## low-cristobalite SiO2(101) with 4.9 single silanol groups per square nanometre, reaction O-Zr(C5H5)(NMe2)2* + O3 → O-Zr(C5H5)(NMe2)(NMeCH2-OOOH)* (oxidant's insertion; following O-H* + ZrCp(NMe2)3 → O-Zr(C5H5)(NMe2)2* + HNMe2; the grafted Zr is bonded to one O of the surface), A = 1.63 nm² per surface cell
transition-state theory on rev-vdW-DF2//r2SCAN+rVV10 results
remark: not checked against measurements; a higher saddle may lie on the way; a lower path may exist; an electron probably moves on adsorption; one determinant describes ozone poorly; the surface has already gained unpaired spins
log10 of the rate constant in s⁻¹ from the adsorbed state at 100 °C: 10.4
log10 of the rate constant in s⁻¹ from the adsorbed state at 200 °C: 10.7
log10 of the rate constant in s⁻¹ from the adsorbed state at 300 °C: 10.9
log10 of the rate constant in s⁻¹ from the adsorbed state at 400 °C: 11.0